monoclinic Hf3Zr2SSe9 (#8); r2SCAN+D3(BJ); calculated lowest direct bandgap: 0.852 eV
tetragonal Mg2CoIrSn2 (#115); DFT-HSE06; mean atomic volume: 18.7 Å^3/atom